crystal, symmetry, theory, result
AcAlO3, Pm-3m, r2SCAN with spin-orbit coupling, linear coefficient of the conduction edge's spin splitting in r2SCAN 0.00 eV Å; share of Rashba's pattern in the conduction edge's spins in r2SCAN 0.00 %; valley splitting of the valence edge in r2SCAN 0.000 meV
CuAu-I ordered InGaAs2, P-4m2, r2SCAN with spin-orbit coupling, linear coefficient of the conduction edge's spin splitting in r2SCAN 0.09 eV Å; share of Rashba's pattern in the conduction edge's spins in r2SCAN 0.00 %; share of the conduction edge's spins on one axis in r2SCAN 50 %; overall share of the conduction edge's spins on one axis in r2SCAN 50 %; valley splitting of the valence edge in r2SCAN 0.000 meV
ordered GaSb0.75As0.25, I-42m, r2SCAN with spin-orbit coupling, linear coefficient of the conduction edge's spin splitting in r2SCAN 0.01 eV Å; share of Rashba's pattern in the conduction edge's spins in r2SCAN 0.00 %; valley splitting of the valence edge in r2SCAN 0.000 meV